With r2SCAN+rVV10, we obtain for Ti3AlN(111) (Pm-3m) deposited on ScAlN2(100) (Pmc21) [wurtzite (11-20)] a shortest distance across the interface of 2.18 angstrom and a dipole potential step across the interface of 0.733 eV.

With r2SCAN+rVV10, we obtain for RbDyO2(10-14) (R-3m) deposited on Si(110) (Fd-3m), coincidence cell 3 a W_sep of 0.964 J/m2, a shortest distance across the interface of 1.62 angstrom and a dipole potential step across the interface of -2.39 eV.